Calculated properties

[PET-OMAD-S+D3(BJ) (machine-learned potential)] InGa2Sb3 (P3m1): elastic stiffness constant C44 = 19.94 GPa, Hill-averaged Poisson ratio = 0.301, estimated Vickers hardness (empirical correlation) = 3.461 GPa, longitudinal sound velocity vl (polycrystalline) = 3.715 km s⁻¹, transverse acoustic velocity vT in polycrystalline form = 1.983 km s⁻¹, θD from elastic constants = 213.7 K
[PET-OMat-S (machine-learned potential)] Fe9Pt2Co (P4/mmm): elastic stiffness constant C44 = 108.2 GPa, Hill-averaged Poisson ratio = 0.336, longitudinal sound velocity vl (polycrystalline) = 4.863 km s⁻¹, transverse acoustic velocity vT in polycrystalline form = 2.417 km s⁻¹, θD from elastic constants = 347.1 K